formula & case & functional & remark & result \\
\hline
aqueous oxidation of the Si-Si bond of SiH(NH2)2-SiH3 (a cluster model of silicon-rich nitride) by H2O2 & microsolvated by 3 additional H2O, c(etchant) = 1 mol/L, oxidation in multiple steps & DLPNO-CCSD(T)/CBS//B3LYP-D4 plus ωB97M-V/SMD solvation & this method missed its lab check; no saddle was found, so a constrained structure stands in for it & Gibbs energy of the first transition state relative to the separated reactants (Si-O forms, 25 °C) 67.3 kJ/mol \\
aqueous F⁻-induced Si–Si bond cleavage in SiF3–SiF3, a cluster model for silicon & microsolvated by 3 extra waters, 1 mol/L etchant, associative route & LC-ωPBE-D3(BJ)/SMD//B3LYP-D4 & this method missed its lab check; no saddle was found, so a constrained structure stands in for it & Gibbs energy of the first transition state relative to the separated reactants (Si-O forms and H transfer, 25 °C) 21.4 kJ/mol \\
the aqueous cleavage of the Si-N bond of Si(NH2)2(OH)-NH2 (a cluster model of silicon nitride) by H3PO4 with H3O⁺ & 3 further explicit waters, etchant at 1 mol/L, its parts already together, associative path & PBE0-D3(BJ)/SMD//B3LYP-D4 & this method missed its lab check; no saddle was found, so a constrained structure stands in for it & Gibbs energy of the first transition state relative to the separated reactants (Si-O forms, 25 °C) -28.3 kJ/mol \\
Si-Si bond cleavage in Si(SiH3)F2-SiH3 (a cluster model of silicon) by F⁻ in aqueous solution & no further explicit waters, etchant at 1 mol/L, associative path & r2SCAN-D4/SMD//B3LYP-D4 & this method missed its lab check; no saddle was found, so a constrained structure stands in for it; with so few waters the separated reactants lie too high, so the etchant seems too reactive & Gibbs energy of the first transition state relative to the separated reactants (Si-F forms, 25 °C) 14.8 kJ/mol; Gibbs energy of the second transition state relative to the separated reactants (Si-Si breaks, 25 °C) -26.4 kJ/mol \\
the aqueous oxidation of the Ge-Ge bond of GeH2(OH)-GeH3 (a cluster model of germanium) by H2O2 with HCl & 3 further explicit waters, etchant at 1 mol/L, its parts already together, multistep oxidation & ωB97M-V/C-PCM//B3LYP-D4 & this method missed its lab check; no saddle was found, so a constrained structure stands in for it & Gibbs energy of the first transition state relative to the separated reactants (Ge-O forms, 25 °C) 33.8 kJ/mol \\
the aqueous cleavage of the Ge-Si bond of Ge(SiH3)(OH)F-SiH3 (a cluster model of SiGe) by HF2⁻ & 3 further explicit waters, etchant at 1 mol/L, associative path & LC-ωPBE-D3(BJ)/SMD//B3LYP-D4 & this method missed its lab check; no saddle was found, so a constrained structure stands in for it & Gibbs energy of the first transition state relative to the separated reactants (Ge-F forms and 2 H transfers, 25 °C) 38.2 kJ/mol \\
aqueous cleavage of the Sn-O bond of Sn(CH3)(OH)2-OSn(OH)2CH3 (a cluster model of a tin-oxo resist) by two HF & 1 M pre-complexed etchant, +3 explicit H2O, new metal-ligand bond forms first & ωB97M-V/C-PCM//B3LYP-D4 & this method missed its lab check; includes the metal's uptake of water; the metal may hold too few waters; forms with a further bridge, which can be much lower, were left out & Gibbs energy of the first transition state relative to the separated reactants (Sn-F forms and H transfer, 25 °C) -23.3 kJ/mol; Gibbs energy of the first intermediate relative to the separated reactants (with the bond whole and a new group other than water on the metal, 25 °C) -77.0 kJ/mol; Gibbs energy of the second transition state relative to the separated reactants (Sn-F forms and H transfer, 25 °C) -65.7 kJ/mol; Gibbs energy of the second intermediate relative to the separated reactants (with the bond whole and a new group other than water on the metal, 25 °C) -105.4 kJ/mol; Gibbs energy of the third transition state relative to the separated reactants (Sn-O breaks, 25 °C) -61.5 kJ/mol \\
oxidation of the Ge-Sn bond in the GeSn cluster model Ge(OH)3-SnH3 by aqueous peracetic acid & microsolvated by 3 additional H2O, c(etchant) = 1 mol/L, oxidation in multiple steps & ωB97M-V/SMD//B3LYP-D4 & this method missed its lab check; a structure keeps a stray imaginary mode & Gibbs energy of the first transition state relative to the separated reactants (Ge-O forms, 25 °C) 79.2 kJ/mol \\